{"compound": "MgGeO3", "space_group": "C2/m", "system": "(001) surface, 11.5 Å film", "method": "PBE", "IP [eV]": 6.29}
{"compound": "chalcopyrite ZnGeAs2", "space_group": "I-42d", "system": "(110) surface, 4.1 Å film", "method": "PBE", "electron affinity χ [eV]": 4.36, "measured": "ZnGeAs2 (chalcopyrite, I-42d): electron affinity 4.2 eV"}
{"compound": "CdI2-type magnesium dibromide", "system": "two-dimensional (2D) nanosheet, 1 layer", "method": "r2SCAN+D3(BJ)", "IP [eV]": 7.72}
{"compound": "(010) ordered In0.6Ga0.4P0.6As0.4 surface", "space_group": "#44", "system": "8.1 Å film", "method": "PBE0", "calculated VBM–CBM gap [eV]": 2.30}
{"compound": "Bi2Te3 (dibismuth tritelluride)", "space_group": "#166", "system": "two-dimensional (2D) nanosheet, 1 layer", "method": "LDA", "IP [eV]": 5.52, "measured": "Bi2Te3 (R-3m): ionisation energy 5.3 eV (photoemission threshold)"}
{"compound": "Bi3SbTe4Se2", "system": "two-dimensional (2D) nanosheet", "method": "HSE06", "remark": "doubtful: it includes the strain energy of another functional's geometry", "mixing enthalpy ΔH_mix with respect to Bi3SbTe6 and Bi3SbSe6 in the same 2D structure [meV atom⁻¹]": 13.84}
{"compound": "beta-gallium monoselenide", "space_group": "#194", "system": "two-dimensional (2D) nanosheet, 1 layer", "method": "LDA", "energy of cleavage [J/m^2]": 0.17}
{"compound": "WVSe2Te2", "space_group": "#187", "system": "antimony replacing selenium, 1 in 8", "method": "rVV10", "substitutional energy [eV]": 1.74}
{"compound": "(110) NaCl-type rubidium bromide surface", "system": "9.7 Å film", "method": "PBE+D3", "calculated VBM–CBM gap [eV]": 3.83, "measured": "bulk RbBr (rock salt, Fm-3m): band gap 7.2 eV (mostly low-temperature values)"}
{"compound": "Ga2AlInAsSb3", "space_group": "Cm", "method": "vdW-DF-cx", "mixing energy relative to Ga2Al2AsSb3 and Ga2In2AsSb3 in the Cm structure [meV atom⁻¹]": 13.33}
{"compound": "InBi", "space_group": "F-43m", "method": "PET-OMat-S (machine-learned potential)", "enthalpy of formation [eV atom⁻¹]": 0.03}
{"compound": "ordered Na0.5Li0.5NbO3", "space_group": "#146", "system": "neutral lithium-on-sodium antisite, 40-atom cell", "method": "HSE06@PBE", "calculated largest Eg near the Fermi energy [eV]": 5.196, "calculated E_gap (HOMO-LUMO) [eV]": 5.196}
{"compound": "NiCo2SiGe", "space_group": "P-6m2", "system": "(11-20) surface, 5.7 Å film", "method": "PBE", "average nearest-neighbor distance [Å]": 2.338, "separation of the film's two opposite outermost atomic planes [Å]": 4.019, "minimum nearest-neighbour distance [Å]": 2.210}
{"compound": "MoSSe", "space_group": "#6", "system": "two-dimensional (2D) nanosheet, 2 layers", "method": "PBE+D3(BJ)", "remark": "doubtful", "electron affinity χ [eV]": 4.31}
{"compound": "ordered InAs0.25P0.5Sb0.25", "space_group": "#111", "method": "LAK", "enthalpy of formation [eV atom⁻¹]": -0.39}
{"compound": "Si3H", "system": "sheet", "method": "PBE", "electron affinity χ [eV]": 3.78}